DFT results

Task: estimate the r²SCAN result for Cu substituting for Zn in LaPt4Zn (space group Cmmm) (1 in 6).
Answer: lattice constant a 5.531 Å, lattice constant b 8.935 Å, lattice constant c 4.428 Å, mean distance from the doped site to its 8 nearest neighbours 2.642 Å and change in volume per atom -0.274 %

Q: What does HSE06 give for a (010) slab of Ba2O5Y2 (space group C2/m) (6.4 Å thick film)?
A: The mean distance to the nearest neighbour is 2.293 Å, the distance between the film's outermost nuclei is 4.285 Å and the shortest distance between two atoms is 2.132 Å.

Q: What does LDA give for a (100) slab of HfO4V (space group Pmmm) (7.7 Å thick film)?
A: The work function is 4.23 eV.

Q: What does WC give for ordered Cs0.2K0.8H (space group C2/m) (remark: doubtful: it includes the strain energy of another functional's geometry)?
A: The energy of formation is -0.33 eV/atom.